Computed values

1. Cr₈AlIn in P-1: DFT (r2SCAN) (remark: not the ground state; doubtful) mean distance from In to its 14 nearest neighbours 2.740 Å